DFT results

Task: estimate the r2SCAN result for the F–H complex (F_i–H_i) in m-zirconia (charge 0, C1 symmetry, atom: the defect's F, with 3 Zr and 6 O as neighbours) (remark: the structure may be metastable in r2SCAN).
Answer: Einstein frequency along the stiffest axis (all other atoms fixed) 465 cm^-1, middle principal Einstein frequency of the atom with the rest of the lattice held fixed 376 cm^-1 and lowest principal Einstein frequency of the atom with the rest of the lattice held fixed 225 cm^-1

Q: What does optB88-vdW//rev-vdW-DF2 give for adsorbed cyclo-C(CH3)CH2CH2CHCHCH on the (110) surface of molybdenum (remark: the same calculation in rev-vdW-DF2 missed its lab check on binding energies)?
A: The ΔG of adsorption at 200 °C and a pressure of 10 Pa, harmonic adsorbate model is -1.07 eV, the ΔG of adsorption at 300 °C and a pressure of 10 Pa, harmonic adsorbate model is -0.77 eV and the ΔG of adsorption at 400 °C and a pressure of 10 Pa, harmonic adsorbate model is -0.47 eV.

Q: What does transition-state theory on HSE06-D3(BJ)//r²SCAN+rVV10 give for the etch step (*O)2(*SiH)SiF + HF(g) → (*O)2SiF2 + *SiH2 (HF breaking the Si-Si dimer bond; O inserted in two of its back bonds) on Si(100)(2×1)-H, one H atop each dimer atom (surface area of 1.18 nm² per cell) (remark: r2SCAN+rVV10 missed its lab check on barriers)?
A: The log10 of the rate of passing over the activation barrier in s⁻¹ per available site, gas reactant at 1 Torr, 25 °C is -21.1, the log10 of the rate of passing over the activation barrier in s⁻¹ per available site, gas reactant at 1 Torr, 250 °C is -10.8, the log10 of the rate of passing over the activation barrier in s⁻¹ per available site, gas reactant at 1 Torr, 600 °C is -5.2, the log10 k (k in s⁻¹) at 25 °C, starting from the adsorbed state is -15.2 and the log10 k (k in s⁻¹) at 250 °C, starting from the adsorbed state is -3.6.

Task: estimate the ωB97M-V//r²SCAN+rVV10 result for AlN(10-10) with one OH on each top Al and one H on each top N, with adsorbed H2S (molecular adsorption, coverage 1.08 nm⁻²) (remark: not checked against measurements; the surface is metastable, as it has a lower form).
Answer: adsorbate binding energy E_b (more negative = stronger binding) -0.33 eV

Q: What does LAK give for ScGe (Cmcm) (r2SCAN structure, axes c < a < b)?
A: The average carrier speed at the Fermi level is 5.42 ×10⁵ m/s.

Task: estimate the B3LYP-D4/C-PCM result for the second transition state in the aqueous cleavage of the Ge-S bond of Ge(OH)3-SGeH3 (a cluster model of sulfur-passivated germanium) by water (3 further explicit waters, in pure water, associative path; at this point: Ge-S breaks).
Answer: Ge–S distance to the leaving group 3.137 Å and magnitude of the imaginary frequency ν‡ 51 cm^-1

Q: What does r²SCAN + harmonic transition-state theory give for an O vacancy near the interface of HfO2/SiO2 on Si(001) (1.1 Å into the amorphous SiO2 from interface 1, the upper (001) face of Si against SiO2, total charge 0, reaction: Si-Si + HF → Si-F + H-Si) (remark: one path at one site in one model; may include a change elsewhere in the stack; only H's modes are counted, with one too many at the saddle; no tunnelling; not checked against measurements)?
A: The forward-rate isotope ratio, H over D, at T = 125 °C is 2.5, the forward-rate isotope ratio, H over D, at T = 400 °C is 1.6, the reverse H/D kinetic isotope effect at 125 °C is 1.4 and the reverse H/D kinetic isotope effect at 400 °C is 1.2.

Q: What does r²SCAN+rVV10 give for an unsupported (010) nanosheet comprising 6 cationic layers of orthorhombic Pca21-HfO2 ([001] polar axis, added O coverage of 1 per 26 Å² on each face, bound as peroxide) (remark: not checked against measurements)?
A: The mean bond length of peroxide O bound to 2 cations (at the surface) is 2.21 Å and the mean Bader charge of peroxide O bound to 2 cations (at the surface) is -0.69 e.

Q: What does r²SCAN on r²SCAN+rVV10 geometries give for a surface Ru atom (bonded to 9 Ru, and to C of the adsorbate; level with the adsorbate-free surface's top heavy atom) beside intact adsorbed HfCp2Me2 on adsorbate-free Ru (0001) facet (surface concentration Γ = 0.99 nm⁻²) (remark: at best metastable, as a reacted form is lower)?
A: The Bader effective charge of ruthenium in the ground state is 0.10 e and the final-state Bader charge of Ru, including the core-hole charge is -0.20 e.

Task: estimate the r2SCAN result for an O atom (bonded to 3 In and 1 Ga at 1.84 to 2.41 Å) in amorphous In-Ga-O with In:Ga = 1:1 (melt-quench model no. 4, without defects) (remark: such values missed their lab check; a learned potential made the glass).
Answer: NQCC C_Q for ¹⁷O -2.23 MHz and EFG asymmetry parameter η 0.81

Q: What does transition-state theory on r²SCAN+rVV10 give for the reaction C6H6O3P* + H* → C6H6 + HO3P* at a full inhibitor layer of phenylphosphonic acid (bound by PhPO3H2 + OH* → PC6H6O3* + H2O; 3.6 per nm²) on amorphous Al2O3 with 7.2 OH/nm² (A = 1.11 nm² per cell) (remark: this method missed its lab check on layers' densities and losses; one patch of a glass that a learned potential made; the slab has a lower form)?
A: The activation energy from the local Arrhenius slope for gaseous product desorption at 250 °C is 0.43 eV, the log10 of the prefactor of desorption of the gaseous product in s⁻¹ at 250 °C is 15.0 and the lg(k_des/s⁻¹) for gaseous product desorption, T = 250 °C is 10.9.

Task: estimate the HSE06 result for a Si dangling bond backed by two Si and one Ge near the interface of the HfO2/SiO2 stack on Si0.5Ge0.5(001) strained to Si (d = 0.6 Å from interface 4 into Si0.5Ge0.5, lower Si0.5Ge0.5(001)/SiO2 interface) (remark: one site in one model; this method failed its lab check on Si and SiC).
Answer: thermodynamic charge transition level ε(0/-1) referenced to the Si0.5Ge0.5 valence band maximum 0.29 eV